r2SCAN on r2SCAN+rVV10 geometries predicts that reacted SiH2I2 (split into SiH (on Pt), H (on Pt) and 2 × I (on Pt)) on clean Pt(111) (surface coverage 0.94 nm⁻²) (remark: other products may be lower) has a work function with the adsorbate of 4.70 eV.
r2SCAN on r2SCAN+rVV10 geometries predicts that the adsorbed product of the step TiCl4 → TiCl3* + Cl* on clean Co(0001) (surface coverage 1.19 nm⁻²) (remark: the product may have lower forms) has a work function with the adsorbate of 4.92 eV.